Simulation summary

Crystal & Case & Functional & Remark & Result \\
\hline
gas-phase reaction CF3CHCHC(CF3)O → CF2CCHC(CF3)O + HF & - & RPBE//PBE0-D3(BJ) & not checked against measurements & enthalpy change for the reaction at 298 K 146.6 kJ/mol \\
gas-phase reaction SiCl3(CH2CH2CH3) + Si(O)(OSiH3)3 → SiCl3(CHCH2CH3) + Si(OH)(OSiH3)3 & second reactant: a molecular model of a non-bridging oxygen, which is an Si-O radical; surface modeled: silica & PBE0-D3(BJ)//ωB97X-D3(BJ) & not checked against measurements & molar reaction enthalpy ΔrH at T = 298 K -98.9 kJ/mol \\
oxidative addition of NH3 to Ir(acac)(CO) to form IrH(acac)(NH2)(CO) in the gas phase & acac: acetylacetonate & PBE0-D3(BJ)//ωB97X-D3(BJ) & the same calculation in ωB97M-V missed its lab check on transition metals' reaction enthalpies; a species has a lower, rearranged form & molar reaction enthalpy ΔrH at T = 298 K -131.0 kJ/mol \\
gas-phase reaction MoO3 → MoO2 + O & - & PBE0-D3(BJ) & not checked against measurements & enthalpy change for the reaction at 298 K 557.2 kJ/mol; entropy change on reaction at a temperature of 298 K and a pressure of 1 bar 153 J/(mol K) \\
the gas-phase reaction Ti(NMe2)4 + HF → TiF(NMe2)3 + HNMe2 & - & CCSD(T)//PBE0-D3(BJ) & not checked against measurements & ΔH(298 K) of reaction -99.1 kJ/mol \\
gas-phase reaction SiMe3Cl + NH3 → SiMe2Cl(NH2) + CH4 & - & r²SCAN-D4//PBE0-D3(BJ) & - & ΔH(298 K) of reaction -64.1 kJ/mol \\
vapor-phase ligand metathesis of InCl3 with Zn(C2H5)2 giving In(C2H5)Cl2 and Zn(C2H5)Cl & - & PW6B95-D3(BJ)//ωB97X-D3(BJ) & not checked against measurements & molar reaction enthalpy ΔrH at T = 298 K -68.0 kJ/mol \\
insertion channel of the gas-phase SiF2 + BCl3 reaction leading to BCl2SiClF2 & - & r²SCAN-D4//ωB97X-D3(BJ) & - & molar reaction enthalpy ΔrH at T = 298 K -159.3 kJ/mol \\
gas-phase reaction SiH3OCH(CH3)2 → SiHOCH(CH3)2 + H2 & - & RPBE//PBE0-D3(BJ) & not checked against measurements & enthalpy change for the reaction at 298 K 152.8 kJ/mol \\
gas-phase reaction SiCl3(NHEt) → SiHCl3 + HN=CHMe & - & ωB97M(2)//PBE0-D3(BJ) & not checked against measurements & ΔH(298 K) of reaction 165.3 kJ/mol \\
the gas-phase reaction Hdmpd → CH3C(CH3)CHCCH2 + CH3 & Hdmpd: 2,4-dimethyl-1,3-pentadiene, dmpd: 2,4-dimethylpentadienyl & PBE0-D3(BJ) & - & enthalpy change for the reaction at 298 K 348.5 kJ/mol; entropy change on reaction at a temperature of 298 K and a pressure of 1 bar 177 J/(mol K) \\
gas-phase reaction Hf(NMe2)3(OtBu) → Hf(NMe2)3(OH) + Me2C=CH2 & - & ωB97M(2)//PBE0-D3(BJ) & not checked against measurements & ΔH(298 K) of reaction 78.2 kJ/mol \\
gas-phase reaction MoOF4 + cyclo[NHSiH2NHSiH2] → Mo(cyclo[NSiH2NHSiH2])(OH)F4 & second reactant: a molecular model of a silazane ring of two Si; surface modeled: silicon nitride & PW6B95-D3(BJ)//ωB97X-D3(BJ) (ωB97X-V for some structures) & not checked against measurements; a structure keeps a stray imaginary mode & molar reaction enthalpy ΔrH at T = 298 K 27.0 kJ/mol \\
gas-phase reaction ZrCl3(NHtBu) → ZrCl3(NH2) + Me2C=CH2 & - & r²SCAN-D4//PBE0-D3(BJ) & not checked against measurements & ΔH(298 K) of reaction 77.0 kJ/mol \\
the gas-phase reaction AsH2(iPr) → AsH + C3H8 & - & r²SCAN-D4//PBE0-D3(BJ) & not checked against measurements & ΔH(298 K) of reaction 124.4 kJ/mol \\
gas-phase reaction Si(CH3)3(N(CH3)2) + cyclo[CH2SiH2CH2SiH2] → Si(CH3)3(CH2SiH2CH2SiH2N(CH3)2) & second reactant: a molecular model of a carbosilane ring of two Si; surface modeled: a low-k organosilicate & PW6B95-D3(BJ)//ωB97X-D3(BJ) & not checked against measurements & molar reaction enthalpy ΔrH at T = 298 K -89.7 kJ/mol \\
gas-phase reaction Hf(NEtMe)(OMe)3 → Hf(NHMe)(OMe)3 + C2H4 & - & PBE0-D3(BJ) & not checked against measurements & ΔH(298 K) of reaction 97.1 kJ/mol; reaction entropy at a temperature of 298 K and a pressure of 1 bar 166 J/(mol K) \\
gas-phase reaction CH3CH(CH3)NCHCH3 → CH3CHCH2 + CH3CHNH & - & r²SCAN-D4//PBE0-D3(BJ) & not checked against measurements & enthalpy change for the reaction at 298 K 94.7 kJ/mol \\
gas-phase reaction CH3NHCH2CH2N(CH3)CH3 → CH3NHCH2CH2NCH3 + CH3 & - & RPBE//PBE0-D3(BJ) & not checked against measurements & enthalpy change for the reaction at 298 K 263.2 kJ/mol \\
addition MoO2I2(g) + SiH2Cl2(g) → MoO(SiH2ClO)ClI2(g) & - & PW6B95-D3(BJ)//ωB97X-D3(BJ) & not checked against measurements & molar reaction enthalpy ΔrH at T = 298 K -26.5 kJ/mol \\
gas-phase reaction CH3CH(CH3)CHC(CH3)CH3 → Hdmpd + H2 & Hdmpd: 2,4-dimethyl-1,3-pentadiene & r²SCAN-D4//PBE0-D3(BJ) & not checked against measurements & enthalpy change for the reaction at 298 K 113.5 kJ/mol \\
the gas-phase reaction SiCl2F2 → SiClF2 + Cl & - & CCSD(T)//PBE0-D3(BJ) & - & enthalpy change for the reaction at 298 K 477.7 kJ/mol \\
gas-phase silylation Cu(Me-amd) + SiH4 → Cu(SiH3) + HMe-amd & HMe-amd: N,N'-dimethylacetamidine, Me-amd: N,N'-dimethylacetamidinate & CCSD(T)//ωB97X-D3(BJ) & not checked against measurements & molar reaction enthalpy ΔrH at T = 298 K 5.1 kJ/mol \\
the gas-phase reaction SiBr2Cl2 → SiBrCl2 + Br & - & r²SCAN-D4//PBE0-D3(BJ) & - & enthalpy change for the reaction at 298 K 362.9 kJ/mol \\
the gas-phase reaction As(iPr)3 → AsH(iPr)2 + propene & - & ωB97M(2)//PBE0-D3(BJ) & not checked against measurements & ΔH(298 K) of reaction 91.4 kJ/mol \\
gas-phase reaction Zr(CH3)2Cp2 → ZrCp2 + C2H6 & - & rev-vdW-DF2//PBE0-D3(BJ) & not checked against measurements & enthalpy change for the reaction at 298 K 165.0 kJ/mol \\
vapor-phase ligand metathesis of PtCl2(CO)2 with SiH2I2 giving PtClI(CO)2 and SiH2ClI & - & ωB97M-V//ωB97X-D3(BJ) & not checked against measurements & molar reaction enthalpy ΔrH at T = 298 K -52.5 kJ/mol; Gibbs free energy of the products relative to the reactants at 100 °C and 1 bar -56.3 kJ/mol; Gibbs free energy of the products relative to the reactants at 200 °C and 1 bar -57.2 kJ/mol; Gibbs free energy of the products relative to the reactants at 300 °C and 1 bar -58.1 kJ/mol; Gibbs free energy of the products relative to the reactants at 400 °C and 1 bar -59.0 kJ/mol \\
the gas-phase reaction Ti(CH3CH(CH3)O)4 → Ti(CH3CH(CH2)O)(CH3CH(CH3)O)2 + CH3CH(CH3)OH & - & ωB97M-V//PBE0-D3(BJ) & not checked against measurements & enthalpy change for the reaction at 298 K 217.6 kJ/mol \\
gas-phase reaction LaCp3 + HF → LaCp2F + CpH & - & r²SCAN-D4//PBE0-D3(BJ) & not checked against measurements & ΔH(298 K) of reaction -17.1 kJ/mol \\
the gas-phase reaction WO2Br2 → WO2Br + Br & - & ωB97M(2)//PBE0-D3(BJ) & not checked against measurements & enthalpy change for the reaction at 298 K 387.6 kJ/mol \\
vapor-phase ligand metathesis of WCl6 with AlI3 giving WCl5I and AlClI2 & - & ωB97M-V//ωB97X-D3(BJ) & not checked against measurements & molar reaction enthalpy ΔrH at T = 298 K 3.7 kJ/mol; Gibbs free energy of the products relative to the reactants at 100 °C and 1 bar -6.2 kJ/mol; Gibbs free energy of the products relative to the reactants at 200 °C and 1 bar -8.7 kJ/mol; Gibbs free energy of the products relative to the reactants at 300 °C and 1 bar -11.3 kJ/mol; Gibbs free energy of the products relative to the reactants at 400 °C and 1 bar -13.9 kJ/mol \\
gas-phase conversion of SiHCl3 to SiHCl2NHN(CH3)2 via protonolysis by (CH3)2NNH2 with release of HCl & - & PW6B95-D3(BJ)//ωB97X-D3(BJ) & - & molar reaction enthalpy ΔrH at T = 298 K 16.6 kJ/mol \\